Calculated properties

1. SSe2Zn3 (Cmc2_1): DFT-LDA (remark: doubtful: it includes the strain energy of another functional's geometry) ΔH_mix relative to ZnS (P63mc) and ZnSe (P63mc) 3.753 meV/atom
2. BaCaO6Pt2 (Amm2): HSE06 hybrid DFT computed bandgap energy 2.60 eV
3. InSe2Y (R3m): DFT (PBEsol) (remark: doubtful: it relaxed to a cell whose proportions differ from the given one's by over 8%; without LO-TO splitting) ω_max(Γ) 197 cm^-1
4. ordered Cd0.75Zn0.25O (P-43m): r2SCAN meta-GGA volume 15.0 Å^3/atom
5. AgCdCsTe2 (I-4m2): r2SCAN meta-GGA ε_s 12.4
6. BaVN3 (Cmcm): HSE06 hybrid DFT minimum optical phonon frequency ω_min at the Γ point (imaginary modes negative) -405.1 cm^-1
7. 4H-germanium, uniaxial strain ∥ [11-20]: -0.8%: r2SCAN meta-GGA computed bandgap energy 0.27 eV
8. F6In2RbY (R3): HSE06+BSE binding energy of the lowest Q = 0 exciton 0.758 eV, energy of the lowest optically active exciton 3.512 eV, n at 589 nm including e–h interaction 1.966